Computed values

HSE06 on r2SCAN+rVV10 geometries run on heterostructure of monolayer PtSe2 on polar monolayer CuInP2Se6, √3×√3 on 1×1 cells, rotated by 30°, the polar layer strained to fit, as the polar layer's dipole switches from away from PtSe2 to toward it (remark: not checked against measurements) finished: shift in VB offset, PtSe2 VB top minus polar-layer VB top = -0.294 eV, shift in CB offset, PtSe2 edge minus polar-layer edge = -0.368 eV, change in the mean on-site electrostatic potential of PtSe2 referenced to that of the polar layer = 0.315 V
rev-vdW-DF2 with spin-orbit coupling run on monolayer H-MoTe2 on a polar monolayer of CuInP2S6, √3×√3 on 1×1 cells, rotated by 30°, the polar layer strained to fit, as the polar layer's dipole switches from away from H-MoTe2 to toward it (remark: not checked against measurements) finished: change in the valence band offset (H-MoTe2's edge minus the polar layer's) = -0.385 eV, change in the conduction band offset (H-MoTe2's edge minus the polar layer's) = -0.542 eV, change in the mean electrostatic potential at H-MoTe2's atoms relative to the polar layer's = 0.485 V
rev-vdW-DF2 with spin-orbit coupling run on heterostructure of monolayer BN on polar monolayer CuInP2Se6, √7×√7 on 1×1 cells, rotated by 19°, the polar layer strained to fit, as the polar layer's dipole switches from away from BN to toward it (remark: not checked against measurements) finished: shift in VB offset, BN VB top minus polar-layer VB top = -0.278 eV, change in the mean on-site electrostatic potential of BN referenced to that of the polar layer = 0.325 V